Computed values

Calculations on RbTl3Si2Se6 (P1) with GGA-PBEsol yield a compression modulus of 16 GPa.

With GGA-PBEsol, we obtain for ScGa3O6 (P-6m2) a compression modulus of 184 GPa.

With MACE-MPA-0 (machine-learned potential), we obtain for Al2NiRh (Cmmm, No. 65) a compression modulus of 186 GPa.

Calculations on FrK2F3 (P-3m1) with GGA-PBEsol yield a compression modulus of 29 GPa.

Calculations on InAl2PSb2 (P3m1) with PET-MAD-S 1.6 (machine-learned potential) yield a compression modulus of 55 GPa.

With LDA, we obtain for ZnPdRhAg (F-43m, No. 216) a compression modulus of 193 GPa.

Calculations on Ba2PdCuP2 (P-6m2) with GGA-PBEsol yield a compression modulus of 71 GPa.

With HSE06, we obtain for Al3RuTa2 (R-3m, No. 166) a compression modulus of 198 GPa.

Calculations on CsInO2 (R-3m) with PBEsol+D3 yield a compression modulus of 93 GPa.

Calculations on LaAgMg4In (P4/mmm) with HSE06 yield a compression modulus of 45 GPa.

With GGA-PBEsol, we obtain for CdBa2SbO6 (Fm-3m, No. 225) a compression modulus of 98 GPa.

Calculations on Lu2ScF9 (R-3) with GGA-PBEsol yield a compression modulus of 95 GPa.

With GGA-PBEsol, we obtain for TaBiPbBaO6 (Cm, No. 8) a compression modulus of 109 GPa.

Calculations on LiSr2O2Br (R-3m, No. 166) with SevenNet-l3i5 (machine-learned potential) yield a compression modulus of 47 GPa.

With vdW-DF3-opt2, we obtain for SrBaC2O6 (Pm, No. 6) a compression modulus of 55 GPa.

With GGA-PBEsol, we obtain for BiBeNa (P6_3/mmc, No. 194) a compression modulus of 32 GPa.

With SevenNet-l3i5 (machine-learned potential), we obtain for V4GeTe8 (F-43m, No. 216) a compression modulus of 44 GPa.

With GGA-PBEsol, we obtain for BaZrP2 (R-3m) a compression modulus of 77 GPa.

With LDA, we obtain for AlLaSeS (Pm, No. 6) a compression modulus of 73 GPa.

With PET-OMAD-S+D3(BJ) (machine-learned potential), we obtain for Au2Al2SSe3 (C2) a compression modulus of 53 GPa.

Calculations on CaLi4Sb2 (R-3m, No. 166) with GGA-PBEsol yield a compression modulus of 34 GPa.

Calculations on Pt2SSe (P-4m2, No. 115) with PET-OMAD-S (machine-learned potential) yield a compression modulus of 115 GPa.

Calculations on InZn2Rh (I-4m2, No. 119) with GGA-PBEsol yield a compression modulus of 137 GPa.

With PET-OMAD-S (machine-learned potential), we obtain for RhMoNb2 (Fm-3m, No. 225) a compression modulus of 213 GPa.

Calculations on CdAg2SiTe4 (I-42m, No. 121) with GGA-PBEsol yield a compression modulus of 48 GPa.

With GGA-PBEsol, we obtain for BiBa (P-6m2, No. 187) a compression modulus of 28 GPa.

With GGA-PBEsol, we obtain for Zn2Ti6C (P-62m, No. 189) a compression modulus of 140 GPa.

Calculations on CGe13 (I-4m2, No. 119) with PET-OMat-S (machine-learned potential) yield a compression modulus of 62 GPa.

With GGA-PBEsol, we obtain for Ba6MoWO12 (R-3) a compression modulus of 89 GPa.

Calculations on Na2YInO4 (P2/m) with SevenNet-l3i5 (machine-learned potential) yield a compression modulus of 84 GPa.

With PET-MAD-S 1.6 (machine-learned potential), we obtain for Fr2Ga2As2O (C2/m) a compression modulus of 27 GPa.

Calculations on In4Mo (Im-3m, No. 229) with HISS yield a compression modulus of 84 GPa.